Formula	Space group	System	Functional	Calculated band gap [eV]
VIrGe	Pnma	no spin	r2SCAN	0.0